* Fe3Ge in No. 139, (213) slab: r2SCAN+rVV10 surface energy γ 2.2 J/m^2